Simulation summary

RPBE gives Mo diffusion along the Ir(111)/O-terminated α-quartz SiO2(0001) coincidence interface (13:4 surface unit cells, twist angle 13.9°, in-plane strain in SiO2 of -0.4% and -0.4%) (remark: the same calculation in r2SCAN missed its lab check; an idealized interface; metastable, as the host can rebuild around the defect) a ΔE of the Mo interstitial or interstitialcy vs. the most stable Mo configuration there of 0.83 eV.